Simulation summary

Within r2SCAN meta-GGA, Cs₂BaPtO₄ (space group I4̄m2) is found to have a lowest optical phonon frequency at Γ (imaginary shown as negative) of -65.81 cm^-1.

Na₂Ag₂Al (space group Immm) was studied in HSE06 hybrid DFT, where its lowest optical phonon frequency at Γ (imaginary shown as negative) equals 59.55 cm^-1.

CrB-type ScSi was studied in PET-OMAD-S (machine-learned potential), where its lowest optical phonon frequency at Γ (imaginary shown as negative) equals 187.5 cm^-1.

lautite (CuAsS) (space group Pnma) was studied in DFT (PBEsol), where its lowest optical phonon frequency at Γ (imaginary shown as negative) equals 43.05 cm^-1, its mean κ_lat (T = 300 K) equals 9.322 W/m-K and its κl,avg (300 K, no isotope scattering) equals 9.380 W/m-K.